formula  space group  case  method  on-site force constant of Na (in any direction) [eV/Å²]
MgO  Fm-3m  interstitial Na, charge +1  DFT (r2SCAN)  19.4